formula  case  method  remark  reaction energy (each species adsorbed separately) [eV]
loss of one I atom from adsorbed BI₃ to the Mo(110) surface, leaving BI₂* and I*, at a boron precoverage of 23.2 atoms per nm²  A = 1.12 nm²  rev-vdW-DF2  not checked against measurements; an adsorbed state may be short-lived  -0.66
the reaction SiH2Cl* → SiH2* + Cl* on Ru(0001)  -  rev-vdW-DF2  not checked against measurements  -0.56